Computed values

## Zr6Sn16TaTcO48 (space group No. 162)
DFT-r2SCAN results
density: 6.66 g/cm³
cohesive energy: 5.55 eV/atom

## Y2Ni2O7 (space group P-1)
DFT-r2SCAN results
density: 4.61 g/cm³
energy above competing phases: 306 meV/atom
cohesive energy: 5.39 eV/atom

## Co2NiPt4Au2 (space group No. 12)
DFT-r2SCAN results
density: 16.97 g/cm³
energy above competing phases: 132 meV/atom
cohesive energy: 4.83 eV/atom
states at Fermi level: 0.60 per eV per atom

## TiMo2Au (space group No. 129)
DFT-r2SCAN results
density: 11.29 g/cm³
energy above competing phases: 3 meV/atom
cohesive energy: 5.11 eV/atom
states at Fermi level: 0.37 per eV per atom

## TaNi4Pb (space group F-43m)
DFT-r2SCAN results
density: 12.95 g/cm³
energy above competing phases: 265 meV/atom
cohesive energy: 4.86 eV/atom
states at Fermi level: 0.19 per eV per atom

## BeZrTe (space group No. 63)
DFT-r2SCAN results
density: 5.96 g/cm³
energy above competing phases: 5 meV/atom
cohesive energy: 4.67 eV/atom
states at Fermi level: 0.23 per eV per atom

## BiO2 (space group No. 14)
DFT-r2SCAN results
density: 9.00 g/cm³
energy above competing phases: 17 meV/atom
cohesive energy: 3.74 eV/atom

## RePt2 (space group P63/mmc)
DFT-r2SCAN results
density: 21.24 g/cm³
energy above competing phases: 77 meV/atom
cohesive energy: 6.32 eV/atom
states at Fermi level: 0.88 per eV per atom

## double perovskite Ba2DyTaO6 (space group No. 87)
DFT-r2SCAN results
density: 7.86 g/cm³
energy above competing phases: -84 meV/atom

## Ba5NiBi2 (space group No. 55)
r2SCAN+rVV10 results
density: 6.00 g/cm³
cohesive energy: 3.36 eV/atom
states at Fermi level: 0.426 per eV per atom

## Mn4Co5Sb4 (space group I4/m)
DFT-r2SCAN results
density: 7.32 g/cm³
energy above competing phases: 207 meV/atom
cohesive energy: 3.57 eV/atom
states at Fermi level: 0.57 per eV per atom

## CaTe (space group No. 194)
DFT-r2SCAN results
density: 3.49 g/cm³
energy above competing phases: 142 meV/atom
cohesive energy: 3.96 eV/atom
experiment: CaTe (B1, Fm-3m): density 4.33 g/cm³; CaTe (Fm-3m): cohesive energy 3.43 eV per atom (heats of formation)